First-principles data

Task: estimate the HSE06 hybrid DFT result for the (100) surface of SnZr$_{2}$ [Pnma] (5.9 Å thick layer).
Answer: E$_{vac}$ − E$_{F}$ 3.83 eV

Task: estimate the DFT (PBEsol) result for the (010) surface of GeHfO$_{4}$ [Cmmm] (13.3 Å thick layer).
Answer: electron affinity χ 6.02 eV

Q: What does r2SCAN+D3(BJ) give for a sheet of ScBi2SbSe6 [Cm] (1 layer) (remark: doubtful)?
A: The IP is 5.89 eV.

Q: What does HSE06 hybrid DFT give for the (111) surface of NbW [Fd$\bar{3}$m] (11.1 Å thick layer)?
A: The D(E) averaged from about 0.2 eV below to about 0.2 eV above E$_{F}$ is 0.756 states/eV per atom.

Q: What does SevenNet-0 (machine-learned potential) give for GeNiTa [Pnma]?
A: The volume per atom is 14.4 Å³/atom.

Q: What does r2SCAN meta-GGA give for the (100) surface of CuPt$_{2}$Y [I4/mmm] (6.1 Å thick layer) (remark: doubtful)?
A: The D(E) averaged from about 0.2 eV below to about 0.2 eV above E$_{F}$ is 0.449 states/eV per atom.

Task: estimate the HSE06 hybrid DFT result for Hf9TiN4 [P-1] (middle pair).
Answer: D(E) averaged from about 0.4 eV below to about 0.4 eV above E$_{F}$ 0.397 states/eV per atom

Q: What does TASK give for the (110) surface of AsIrSb [P2$_{1}$/c] (8.5 Å thick layer)?
A: The computed band gap E$_{g}$ is 0.00 eV.
Measurements on bulk AsIrSb (phase not stated) find a band gap of 0.4 eV (ceramic, thermal gap, approximate, from data up to 800 K, resistivity vs temperature).

Q: What does HSE06+D3(BJ) give for O$_{2}$S$_{2}$Sb$_{4}$SeTe [Cm] (remark: doubtful: it includes the strain energy of another functional's geometry)?
A: The alloy formation enthalpy from the C2/m parent compounds Sb$_{2}$OSSe and Sb$_{2}$OSTe is 3.146 meV atom⁻¹.

Task: estimate the DFT-LDA result for L12 Rh$_{3}$Ta [Pm$\bar{3}$m].
Answer: D(E) averaged from about 0.2 eV below to about 0.2 eV above E$_{F}$ 0.533 states/eV per atom and Fermi-surface average of v$_{F}$ 5.293 10⁵ m/s

Q: What does DFT-LDA give for SnTe$_{4}$Zr [P2/m]?
A: The volume per atom is 30.3 Å³/atom.

Task: estimate the r2SCAN meta-GGA result for neutral $\mathrm{Se_{Pb}}$ in GeLi$_{2}$PbSe$_{4}$ [I$\bar{4}$2m] (relative to the pure elements, supercell of 32 atoms) (remark: doubtful: it includes the strain energy of another functional's geometry).
Answer: energy of formation 2.32 eV

Task: estimate the r2SCAN meta-GGA result for $\mathrm{Hf_{V}}$ in gurimite (Ba$_{3}$O$_{8}$V$_{2}$) (1/4 substitution).
Answer: total spin magnetic moment of the cell 1 Bohr magnetons and maximum site-projected spin moment 0.391 Bohr magnetons

Q: What does HSE06 hybrid DFT give for the (110) surface of N$_{2}$NaTa [I$\bar{4}$2d] (3.8 Å thick layer)?
A: The electron affinity χ is 2.62 eV.

Task: estimate the HISS result for a (001)-oriented slab of AuPd$_{3}$Sn (thickness: approx. 9 Å, indexing: ordered cell, substitution: Sb for outermost Sn).
Answer: D(E) averaged from about 0.2 eV below to about 0.2 eV above E$_{F}$ 0.320 states/eV per atom

Task: estimate the PET-MAD-S 1.6 (machine-learned potential) result for the (110) surface of C$_{2}$Mg [P4$_{2}$/mnm] (5.5 Å thick layer).
Answer: specific surface energy 0.82 J m⁻²

Task: estimate the optB88-vdW result for $\mathrm{Ga_{Zn}}$ (site 1 of 2) in La$_{4}$Si$_{5}$Zn$_{3}$ [P$\bar{6}$m2] (1/9 substitution).
Answer: D(E) averaged from about 0.4 eV below to about 0.4 eV above E$_{F}$ 0.419 states/eV per atom

Q: What does PBEsol+D3 give for Cd$_{2}$S$_{2}$SeZn [P1]?
A: The computed widest band gap in the vicinity of the Fermi level is 0.771 eV and the computed energy gap between occupied and unoccupied states is 0.771 eV.

Task: estimate the PBEsol+U result for Al$_{2}$CuLiSe$_{4}$ [I$\bar{4}$2m] (remark: doubtful).
Answer: harmonic average of the effective mass of holes over crystal directions 0.490 m0

Task: estimate the r2SCAN meta-GGA result for I substituting for Te (3-fold site) in ruthenium iron telluride RuFeTe₄ [P2/m, monoclinic] (1 in 16).
Answer: total spin magnetic moment of the cell 1 Bohr magnetons and maximum site-projected spin moment 0.377 Bohr magnetons

Task: estimate the HSE06 hybrid DFT result for neutral $\mathrm{V_{B}}$ (site 2 of 5) in B$_{6}$CLi [Amm2] (relative to the pure elements, supercell of 64 atoms) (remark: doubtful: it includes the strain energy of another functional's geometry).
Answer: energy of formation 5.82 eV

Q: What does DFT (PBEsol) give for the (100) surface of AlCaIr$_{2}$Zr [I$\bar{4}$m2] (8.4 Å thick layer)?
A: The computed band gap E$_{g}$ is 0.00 eV.

Task: estimate the r2SCAN+SOC result for $\mathrm{Sb_{Ir}}$ in A15 IrV$_{3}$ (1/8 substitution).
Answer: D(E) averaged from about 0.4 eV below to about 0.4 eV above E$_{F}$ 0.803 states/eV per atom

Q: What does DFT (PBEsol) give for $\mathrm{Zn_{Al}}$ (next to 8 Al and 4 Mg) in Al$_{2}$Mg [Fddd] (1/16 substitution)?
A: The D(E) averaged from about 0.4 eV below to about 0.4 eV above E$_{F}$ is 0.415 states/eV per atom.